Computed values

* Fe4Ir2GaSn (P-4m2, tetragonal), on the lattice of Fe4Ir2GaGe: optB86b-vdW net magnetic moment μ 1.2 Bohr magnetons per atom
* ordered InTe0.25S0.75 (P21, monoclinic): PET-MAD-S 1.6 (machine-learned potential) V/N 27 Å^3/atom
* Sc5PdSi4 (P4/mmm, tetragonal): GGA-PBEsol crystal density 4.248 g/cm³, mean NN distance 2.822 Å, average distance from the Si site to the atoms in its nearest-neighbour shell 2.950 Å
* MgNbCo2 (Fm-3m): GGA-PBEsol frequency of the lowest Γ-point optical mode (negative values denote imaginary frequencies) 193.3 cm⁻¹
* Pb2Zn3S5 (R3m, rhombohedral), at 6 GPa: GGA-PBEsol V/N 22 Å^3/atom
* Fr2NiH4 (I4/mmm, tetragonal): GGA-PBEsol V/N 23 Å^3/atom
* BaSiF6 (R-3, rhombohedral), on the lattice of SrSiF6: DFT-LDA (remark: doubtful) CBM effective mass 0.54 mₑ
* SrCu2O4 (I41/a, tetragonal): HSE (remark: doubtful: the k-points may have missed a band edge, or a crossing of bands) theoretical energy band gap 2.2 eV